Simulation summary

GFN1-xTB (tight binding) predicts that trigonal ordered MoS1.5Se0.5 in P-3m1, #164 (P-3m1 configuration, 5% heteroatomic pairs) (remark: doubtful: it relaxed to a cell whose proportions differ from the given one's by over 8%) has a configurational energy (P3m1 ordering taken as zero) of 5.343 meV per atom.
PET-OMat-S+D3(BJ) (machine-learned potential) predicts that trigonal ordered MoS0.5Se1.5 in P-3m1, #164 (P-3m1 configuration, 5% heteroatomic pairs) has a configurational energy (P3m1 ordering taken as zero) of 1.240 meV per atom.